First-principles data

At the r2SCAN+rVV10 level, the etch step H2O2(g) → H2O (near the surface, with no covalent bond to it) + O (on its neighbour Si), with the surface's Si-Si parted (the first reaction of H2O2 near the C-Si dimer bond of (*Si)2(*SiH)CH; C in place of the reacting Si atom) on Si(100)(2×1)-H, one H atop each dimer atom (in-plane supercell area: 1.18 nm2) shows a r‡(O-O), bond cleaved in the reaction of 1.72 Å and a lower bound on the magnitude of the transition-state imaginary frequency of 592 cm⁻¹.
At the r2SCAN+rVV10 level, the etch step H2O2(g) → H2O (near the surface, with no covalent bond to it) + O (on the site's own Ge and its neighbour Si), with the surface's Ge-Si (the named bond) parted (the first reaction of H2O2 near the Ge-Si dimer bond of (*Si)2(*SiH)GeH) on Si0.5Ge0.5(100)(2×1) with one H per dimer atom (Si site, starting bonds (Å): H 1.49, Ge 2.38, Ge 2.39, Ge 2.44, cell 1.22 nm²) (remark: one random arrangement of the alloy) shows a r‡(O-O), bond cleaved in the reaction of 1.71 Å and a lower bound on the magnitude of the transition-state imaginary frequency of 373 cm⁻¹.